Calculated properties

formula	case	theory	remark	result
(0001)-oriented β-Si3N4 with 6.0 NH2 and 6.0 NH surface species per nm²	band of the Si-N stretch of NH2 bonded to Si (mixed with the motion of the slab's own bonds; 3 modes per cell) at the reacting site before the step N-H* + MoCl5 → N-MoCl4* + HCl, 1.5 nm² cell	rev-vdW-DF2	-	average interatomic distance in the bonds that stretch 1.741 angstrom
α-cristobalite SiO2(101) with 4.9 single silanols per nm²	band of the Si-O stretch of OH bonded to Si (mixed with the bend of OH bonded to Si; motion of the slab's own bonds; 5 modes per cell) at the reacting site before the step O-H* + HfBr4 → O-HfBr3* + HBr, 1.6 nm² cell	rev-vdW-DF2	-	average interatomic distance in the bonds that stretch 1.645 angstrom
otherwise H-covered Si(001)-2×1	band of the antisymmetric C-H stretch of CH3 bonded to Si (2 modes per cell) at the reacting site after the step SiH3CH3(g) → SiH2CH3* + H* (at the two atoms of one dimer (bare Ge and bare Ge)), 2.4 nm² cell	rev-vdW-DF2	the product may have lower forms	average interatomic distance in the bonds that stretch 1.102 angstrom
AlN(10-10) with 1 ML NH2 atop surface Al and 1 ML H atop surface N (one per site)	band of the symmetric C-H stretch of CH3 bonded to Si (3 modes per cell) at the reacting site after the step N-H* + SiMe3(NMe2) → N-SiMe3* + HNMe2, 0.9 nm² cell	DFT-PBEsol	the product may have lower forms	average interatomic distance in the bonds that stretch 1.104 angstrom
surface-hydroxylated α-Al2O3(0001) with bridge-bonded OH at an areal density of 15.3 nm⁻²	band of the O-H stretch of OH bonded to two Al (the higher in wavenumber of 2 such; 3 modes per cell) at the reacting site before the step O-H* + SiMe3Cl → O-SiMe3* + HCl, 1.4 nm² cell	HSE06-D3(BJ)	-	average interatomic distance in the bonds that stretch 0.953 angstrom
hydroxyl-terminated monoclinic HfO2(-111) with 2.3 terminal and 2.3 bridged OH per nm²	band of the O-H stretch of hydrogen-bonded OH bonded to two Hf (one mode per cell) at the reacting site after the step O-H* + HfBr4 → O-HfBr3* + HBr, 1.3 nm² cell	r²SCAN+rVV10	the product may have lower forms	average interatomic distance in the bonds that stretch 1.000 angstrom; Cartesian interatomic force constant along the bond 32.9 eV/Å²; d(H···O) 1.72 angstrom
Ge(110) slab with H atoms on the remaining surface sites	band of the Ge-H stretch of GeH bonded to three Ge (2 modes per cell) at the reacting site before the step SiH3* → SiH* + H2(g) (at two bonded surface atoms (Ge-SiH3 and Ge-H)), 1.4 nm² cell	DFT-PBEsol	-	average interatomic distance in the bonds that stretch 1.551 angstrom